Computed values

With r2SCAN+rVV10, we obtain for GeSb2Se4 (R-3m) (remark: doubtful: the gap is so narrow that the bands may be inverted) an electron effective mass m* of 0.15 mₑ.
With r2SCAN, we obtain for GaIn2Na3O6 (P-31m, no. 162) (+2% uniaxial strain along [0001]) an E(ε) − E(0) of 3.228 meV atom⁻¹ and a longitudinal stress in uniaxial tension (+) or compression (−) of 4.270 GPa.